Computed values

Crystal & Space group & Case & Method & Remark & Result \\
\hline
orthorhombic Hf3Pd2NiGaAl2(010) slab & Amm2, no. 38 & t_film = 6.1 Å & r2SCAN & - & workfunction 4.04 eV \\
cubic PdGeTe & P2_13, no. 198 & neutral palladium vacancy (V_Pd), 24-atom host supercell & MS-PBEl & - & density of states within about 0.4 eV of the Fermi energy 0.339 states/eV per atom \\
tetragonal Ra2GeO4 & I4/mmm, no. 139 & - & PBEsol & without LO-TO splitting & highest-frequency Γ mode without LO–TO splitting 527 cm⁻¹ \\
hexagonal Ru2CoNi(11-20) slab & P-6m2, no. 187 & t_film = 5.2 Å & HSE06 & - & magnetic moment 1.72 μB per atom \\
orthorhombic YbCuSb & Cmc2_1, no. 36 & tin on the antimony site (Sn_Sb), substitution level 1/8 & PBEsol & - & lattice parameter a 4.454 Å; lattice constant b 7.714 Å; c 7.244 Å; average bond length at the dopant site (3 nearest neighbors) 2.614 Å; per-atom volume change ΔV/V_0 0.230 % \\
tetragonal K3RbCl8F4 & I4/mmm, no. 139 & - & HSE06 & - & density ρ 2.250 g/cm³; ⟨d_NN⟩ 2.312 Å; lattice parameter a 7.678 Å; c 14.08 Å; average nearest-neighbor distance around Rb (CN = 4) 2.783 Å; average nearest-neighbor distance around K (CN = 4) 2.692 Å \\
CsCo3O6 & C2/m & (100) surface, 9.4 Å film & r2SCAN & - & magnetic moment 0.20 μB per atom \\
Y3GaSe2 & Immm & (010) surface, 14.4 Å film & HSE06 & - & workfunction 3.38 eV \\
YV2Pd9 & P4/mmm & neutral Pd vacancy (site 1 of 4), 24-atom cell & PBEsol & doubtful: the cell, or its vacuum, may be too small for this result & average displacement of first-nearest-neighbor atoms away from the defect site -0.001 Å \\
tetragonal CrPdPt2 & P4/mmm, no. 123 & - & PBEsol & - & magnetic moment 0.65 μB per atom \\
rhombohedral Cs3Rb2CuSb2 & R-3m, no. 166 & neutral antimony vacancy (V_Sb), pure-element reservoirs, 32-atom supercell & r²SCAN+rVV10 & doubtful: it includes the strain energy of another functional's geometry & ΔE_f 4.00 eV \\
SnMoSe4 & - & chlorine on the selenium site (Cl_Se) (next to 2 Mo and 1 Sn) in a sheet, substitution level 1/24 & SevenNet-l3i5 (machine-learned potential) & - & substitutional energy -0.47 eV \\